compound  case  method  remark  result
gaseous TiF4(C2H4)  name: (ethylene)tetrafluorotitanium  ωB97M-V//ωB97X-D3(BJ)  -  Ti 3d share of the extra electron's orbital in the fragmented anion 74 %; F 2p share of the extra electron's orbital in the fragmented anion 14 %; share of the extra electron's orbital in the fragmented anion that lies outside the free atoms' occupied shells 9 %; root-mean-square radius of the extra electron's orbital in the fragmented anion 1.1 Å
RhF6/Rh(111)  -  optB88-vdW//rev-vdW-DF2  the same calculation in rev-vdW-DF2 missed its lab check  adsorption energy (negative if bound) -4.31 eV; formation energy (against Rh(s), HF(g) and H2(g)) 2.63 eV